Tl2Ni3F8 (C2/m) / r2SCAN+U shifted to the HSE06 gap / refractive index at 589 nm (nearly perpendicular to the bc plane) 1.68 / refractive index at 589 nm (at 7° from c) 1.71 / refractive index at 589 nm (along b) 1.72